First-principles data

- reaction Ru(C2H5)Cp(CO)2* → Ru(cyclo[CCHCHCHCH])(C2H5)(CO)2* + H* on Ru(0001) precovered with 3.1 C2H5 per nm², lateral cell area: 1.59 nm²: rev-vdW-DF2 (remark: this method missed its lab check on clean surfaces' barriers; any barrier to entering the layer is left out) energy of the transition state relative to the gas-phase reactant -2.16 eV